Simulation summary

a-Ga-Zn-O (cation ratio Ga:Zn = 1:2), Zn atom (neighbours O at 1.97, 2.02, 2.03 and 2.10 Å; nearest metal Ga at 2.86 Å; 3.79 Å from the defect) at an O vacancy (charge +2; the missing O was bonded to 1 Ga and 3 Zn; nearest metals Ga at 2.1 Å, Zn at 2.4 Å, Zn at 2.4 Å, Zn at 2.6 Å and Zn at 3.3 Å) / LAK ΔSCF on r²SCAN geometries (remark: not checked against measurements; a learned potential made the glass; includes a lasting rearrangement of the glass; without the cell's charged background, about 0.2 eV higher per unit of positive charge) / core-level Zn 2p binding-energy shift (relative to its element's mean in the defect-free film): 0.37 eV
a-In-Zn-O (cation ratio In:Zn = 2:1), nearest metal to an H on metal at an O vacancy holding two H (charge 0) / LAK ΔSCF on r²SCAN geometries (remark: not checked against measurements; a learned potential made the glass; some sites include a lasting rearrangement of the glass) / core-level Zn 2p binding-energy shift (relative to its element's mean in the defect-free film, mean over 4 sites where that is Zn): 0.14 eV / core-level Zn 2p binding-energy shift (relative to its element's mean in the defect-free film, lowest of 4 sites where that is Zn): 0.05 eV / core-level Zn 2p binding-energy shift (relative to its element's mean in the defect-free film, highest of 4 sites where that is Zn): 0.28 eV / scatter (1σ) of the core-level Zn 2p binding-energy shift (over 4 sites where that is Zn): 0.11 eV
a-In-Zn-O (cation ratio In:Zn = 1:3), Zn atom (neighbours O at 1.92, 1.93, 1.98 and 2.08 Å; nearest metal In at 2.90 Å; 2.21 Å from the defect) at an O vacancy (charge +2; the missing O was bonded to 1 In and 2 Zn; nearest metals Zn at 2.2 Å, In at 2.2 Å, Zn at 2.2 Å, Zn at 2.5 Å and Zn at 2.8 Å) / LAK ΔSCF on r²SCAN geometries (remark: not checked against measurements; a learned potential made the glass; without the cell's charged background, about 0.2 eV higher per unit of positive charge) / core-level Zn 2p binding-energy shift (relative to its element's mean in the defect-free film): 0.07 eV
a-Ga-Zn-O (cation ratio Ga:Zn = 1:1), metal atom (of those within 4 Å) whose 1s level changes most at an O vacancy (charge +2) / HSE06 ΔSCF on r²SCAN geometries (remark: not checked against measurements; a learned potential made the glass; without the cell's charged background, about 0.2 eV higher per unit of positive charge; most sites include a lasting rearrangement of the glass) / core-level Zn 2p binding-energy shift (relative to its element's mean in the defect-free film, mean over 27 sites where that is Zn): 0.52 eV / core-level Zn 2p binding-energy shift (relative to its element's mean in the defect-free film, lowest of 27 sites where that is Zn): -0.62 eV / core-level Zn 2p binding-energy shift (relative to its element's mean in the defect-free film, highest of 27 sites where that is Zn): 1.42 eV / core-level Zn 2p binding-energy shift (relative to its element's mean in the defect-free film, mean over the 7 sites where it's bonded to 3 O): 0.92 eV / core-level Zn 2p binding-energy shift (relative to its element's mean in the defect-free film, mean over the 20 sites where it's bonded to 4 O): 0.39 eV
a-In-Zn-O (cation ratio In:Zn = 1:5), Zn atom (with a share of the trapped electrons; neighbours O at 1.97, 2.04 and 2.16 Å; nearest metal In at 2.61 Å; 3.68 Å from the defect) at an O vacancy holding one H (charge -1; as H on metal; the missing O was bonded to 2 In and 2 Zn; nearest metals Zn at 1.8 Å, In at 2.3 Å, In at 2.4 Å, Zn at 2.7 Å and Zn at 3.6 Å) / HSE06 ΔSCF on r²SCAN geometries (remark: not checked against measurements; a learned potential made the glass; it may ionize in a larger cell; metals trap two of the electrons, and in HSE06 such forms are almost never as stable as charge +1; without the cell's charged background, about 0.2 eV higher per unit of positive charge) / core-level Zn 2p binding-energy shift (relative to its element's mean in the defect-free film): -0.03 eV
amorphous Ga-Zn oxide (Ga:Zn = 2:1), Zn atom (neighbours O at 1.91, 1.93, 1.99 and 2.05 Å; nearest metal Zn at 2.97 Å; 2.57 Å from the defect) at interstitial H (charge +1; as a hydroxyl; nearest metals Ga at 2.4 Å, Ga at 2.6 Å, Zn at 2.6 Å, Ga at 2.6 Å and Zn at 3.2 Å) / r²SCAN ΔSCF (remark: not checked against measurements; a learned potential made the glass; without the cell's charged background, about 0.2 eV higher per unit of positive charge) / core-level Zn 2p binding-energy shift (relative to its element's mean in the defect-free film): -0.18 eV
low-density amorphous InGaZnO4 (5.53 g/cm³), Zn atom (neighbours O at 1.89, 2.00 and 2.00 Å; H at 1.66 Å; nearest metal Zn at 2.79 Å; 1.66 Å from the defect) at two interstitial H from a split H2 (charge 0; as one H on metal and a hydroxyl; the metals nearest to either H are Zn at 1.7 Å, Zn at 1.7 Å, Zn at 2.3 Å, Ga at 2.4 Å and Ga at 2.6 Å) / LAK ΔSCF on r²SCAN geometries (remark: not checked against measurements; a learned potential made the glass) / core-level Zn 2p binding-energy shift (relative to its element's mean in the defect-free film): -0.13 eV
a-In-Zn-O (cation ratio In:Zn = 1:2), Zn atom (neighbours O at 1.95, 1.97, 2.01 and 2.03 Å; nearest metal Zn at 3.06 Å), non-defective cell, melt-quench realization 6 / LAK ΔSCF on r²SCAN geometries (remark: not checked against measurements; a learned potential made the glass) / core-level Zn 2p binding-energy shift (relative to its element's mean in the defect-free film): -0.02 eV
amorphous In-Zn oxide (In:Zn = 1:1), Zn atom (with a share of the trapped electrons; neighbours O at 1.91, 2.00 and 2.09 Å; nearest metal In at 2.51 Å; 3.61 Å from the defect) at interstitial H (charge -1; as a hydroxyl; nearest metals Zn at 2.5 Å, In at 2.6 Å, In at 2.8 Å, Zn at 2.8 Å and In at 3.5 Å) / LAK ΔSCF on r²SCAN geometries (remark: not checked against measurements; a learned potential made the glass; it may ionize in a larger cell; metals trap two of the electrons, and in HSE06 such forms are almost never as stable as charge +1; includes a lasting rearrangement of the glass; without the cell's charged background, about 0.2 eV higher per unit of positive charge) / core-level Zn 2p binding-energy shift (relative to its element's mean in the defect-free film): -0.10 eV